Within r²SCAN+SOC, ordered AlZrSe1.5S1.5 in No. 6 is found to have a formation energy from the elements of -1.2 eV per atom.